Calculated properties

| crystal | symmetry | case | method | remark | result |
|---|---|---|---|---|---|
| Os | P6_3/mmc, No. 194 | suspended (0001)-oriented film, 0.65 nm in thickness,, 3 atomic layers, with 7.7 F atoms/nm² adsorbed in an ordered layer on the top face, 300 K, current along [11-20] | RPBE on rescaled r2SCAN geometries | not checked against measurements | ballistic Landauer conductance per unit width at μ − EF = -0.2 eV 8.61 G₀/nm; ballistic Landauer conductance per unit width at μ − EF = -0.1 eV 8.24 G₀/nm; ballistic Landauer conductance per unit width at μ − EF = +0.1 eV 9.03 G₀/nm; ballistic Landauer conductance per unit width at μ − EF = +0.2 eV 9.31 G₀/nm |
| As_Al near the Al2O3/cation-terminated In0.5Ga0.5As(001) interface | - | 5.8 Å into the amorphous Al2O3 from interface 1, the upper cation-terminated (001) face of In0.5Ga0.5As against Al2O3, at a site bonded to 5 O | hybrid DFT (HSE06) | one site in one model; this method missed its lab check | isotropic part of the 75As hyperfine tensor at the atom with the largest spin, charge state +1 5183.8 MHz |
| a-InGaZnO (In:Ga:Zn = 2:3:1) | - | Zn atom (bonded to 5 O; to 4 O without the defect; 3.67 Å from the defect) at interstitial H (charge -1; as H on metal; nearest metals In at 1.8 Å, Ga at 1.9 Å, In at 2.5 Å, Zn at 2.6 Å and In at 3.2 Å) | DFT (r2SCAN) | not checked against measurements; a learned potential made the glass; usually not the lowest form at this charge; without the cell's charged background, about 0.2 eV higher per unit of positive charge; with the core hole its sign may differ | Zn 1s binding energy shift without final-state effects, relative to the Zn average in the defect-free film 0.38 eV; initial-state Zn 1s core-level shift (CLS) from the same atom's binding energy in the pristine structure 0.08 eV |
| reaction Ni(iPr-dad)2* → Ni(iPr-dad)* + iPr-dad* on Ni/Si-terminated NiSi(111) precovered with 3.9 I per nm² | - | 1.54 nm² cell, iPr-dad: 1,4-diisopropyl-1,4-diazabutadiene | RPBE//rev-vdW-DF2 | a lower path may have been missed; the reactant is unbound in this method, so this means little | ETS − EIS, with the adsorbed reactant as initial state 1.23 eV |
| Bi3SbTe6 | R-3m, No. 166 | Te-site As (As_Te), an ordered alloy, on the 6c site with 3 Bi neighbours at a mean 3.07 Å | hybrid DFT (HSE06) | this method missed its lab check | highest thermodynamically stable charge state 0.00 e; lowest charge state that is stable -1 e |
| zinc-blende GaAs | F-43m | C on As's site next to a vacancy of As, charge -1, spin 1/2, about C1 symmetry, nucleus: Ga with 3 As at 2.50 to 2.65 Å and 1 Ga at 2.84 Å, 3.51 Å from the atom with the most spin | DD-PBE0 on HSE06 geometries | this charge is never the stable one; the isotropic part lacks core polarization | Fermi contact term for ⁶⁹Ga 202 MHz; anisotropic part (A∥ − a_iso)/2 of the ⁶⁹Ga hyperfine interaction 7.93 MHz |
| extra Rb atom in porous organosilicate glass (SiCOH) with two methyl groups to three Si | - | mean over cells' lowest sites | PBEsol on r2SCAN geometries | not checked against measurements; the glass is a bond-switching model; charge or spin leaves the guest in some cells | (0/+) level relative to the valence band maximum 4.87 eV |
| GaP (F-43m) with C on 3.12% of the Ga sites (7.7×10²⁰ cm⁻³) | - | periodic array of neutral dopants, at the undoped r2SCAN lattice, no spin-orbit coupling | LAK on r2SCAN geometries | not checked against measurements; the conduction band edge is ill-defined | doping-induced shift of the lowest majority-spin CBM sublevel -0.115 eV; spectral weight carried by the lowest component of the split majority-spin conduction band edge 46 %; energy shift upon doping of the second-lowest majority-spin level of the split conduction band minimum 0.079 eV; second-lowest split CB-edge level spectral weight, majority spin 38 % |
| low-cristobalite SiO2(101) carrying 4.9 single (Q³) SiOH groups per 100 Å² | - | reaction O-GeH3* + H2O → O-GeH2(OH)* + H2 (co-reactant's ligand exchange; following O-H* + Ge2H6 → O-GeH3* + GeH4; the grafted Ge is bonded to one O of the surface; GeH3 = germyl), 1.63 nm² cell | transition-state theory on HSE06-D3(BJ)//r2SCAN+rVV10 with a CCSD(T) cluster correction | r2SCAN+rVV10 missed its lab check on barriers | base-10 logarithm of the forward reaction rate (s⁻¹ per vacant site) for the gaseous reactant at 1 Torr and 100 °C -19.6; base-10 logarithm of the forward reaction rate (s⁻¹ per vacant site) for the gaseous reactant at 1 Torr and 200 °C -15.5; base-10 logarithm of the forward reaction rate (s⁻¹ per vacant site) for the gaseous reactant at 1 Torr and 300 °C -12.9; base-10 logarithm of the forward reaction rate (s⁻¹ per vacant site) for the gaseous reactant at 1 Torr and 400 °C -11.0; log10 of the rate constant (s⁻¹) for reaction from the adsorbed state at 100 °C -17.3; log10 of the rate constant (s⁻¹) for reaction from the adsorbed state at 200 °C -11.5 |
| cubic In2O3 (Ia-3) doped with 1.9×10²¹ cm⁻³ Bi (6.25% of the In sites) | - | periodic array of neutral dopants, site beside 6 O, at the undoped r2SCAN lattice, site symmetry -3, no spin-orbit coupling | HSE06 on r2SCAN geometries | not checked against measurements; another form is close in energy, and other methods may prefer it; the conduction band edge is ill-defined | shift of the lowest split CBM level upon doping -1.831 eV; fraction of conduction-band-edge spectral weight in the lowest of the split levels 40 %; ΔE of the second-lowest split CBM level (doped minus undoped) 0.760 eV; spectral weight of the first excited sublevel of the split conduction band minimum (CBM) 58 % |
| pristine Si(001)(2×1) | - | band of the bend of H bonded to Si and Sn (the higher in wavenumber of 2 such; one mode per cell) at the reacting site after the step SnH4(g) → SnH3* + H* (at neighbouring atoms of two dimers in one row (bare Si and bare Ge)), 2.4 nm² cell | DFT-PBEsol | not checked against measurements; the product may have lower forms | out-of-plane IR intensity per cell 0.1 km/mol |
| In-Ga-O in the amorphous phase (In:Ga at. ratio 1:1) | - | O atom (of a hydroxyl; neighbours Ga at 1.88 Å (which has 4 O), In at 2.12 Å (6 O); H at 0.994 Å; 0.99 Å from the defect) at interstitial H (charge +1; as a hydroxyl; nearest metals Ga at 2.5 Å, In at 2.7 Å, In at 2.7 Å, Ga at 2.8 Å and In at 3.1 Å) | HSE06 ΔSCF on r2SCAN geometries | a learned potential made the glass; without the cell's charged background, about 0.2 eV higher per unit of positive charge | O 1s core-level binding energy shift relative to the O average in the defect-free film 0.91 eV |
| In-Ga-O in the amorphous phase (In:Ga at. ratio 2:1) | - | 48 In atoms, defect-free, quenched sample 6 | HSE06 on r2SCAN geometries | such values missed their lab check, which had only other elements; a learned potential made the glass | mean absolute C_Q(¹¹⁵In) (all sites) 215 MHz; mean absolute ¹¹⁵In C_Q of the 20 InO5 sites 217 MHz; mean absolute ¹¹⁵In C_Q of the 26 InO6 sites 216 MHz |
| the reaction MoO2Cl2* → MoO2Cl* + Cl* on Si-terminated Mo3Si(110) precovered with 3.7 N(CH3)2 per nm² | - | 1.35 nm² cell | optB88-vdW//rev-vdW-DF2 | the same calculation in rev-vdW-DF2 missed its lab check on clean surfaces' barriers; the layer rearranges into a higher form than its reference, and a lower one may exist; the search may have missed a lower arrangement of the layer | ETS − EIS, with the adsorbed reactant as initial state 0.63 eV; ETS − E(gas-phase reactant) -1.90 eV; TS energy shift, covered minus clean surface, gas-referenced 0.73 eV |
| Hf-substituted wurtzite AlN (cation-site fraction 6.25%) with compensating cation vacancies (cation-site fraction 2.08%) | - | (0001) film at -1% biaxial strain, one quasi-random Al44Hf3N48 cell | DFT (LDA) | the same calculation in HSE06 missed its lab check | calculated VBM–CBM gap (counting any defect levels) 2.65 eV |
| germanium (100) surface in the 2×1 reconstruction with one fluorine atom at each end of every dimer | - | etch step (*Ge)2(*GeF)GeF + H(g) → (*Ge)2GeHF + *GeF• (H• breaking the Ge-Ge dimer bond), 1.28 nm² cell | r2SCAN+rVV10 | - | product Ge-H bond length (new bond) 1.53 Å |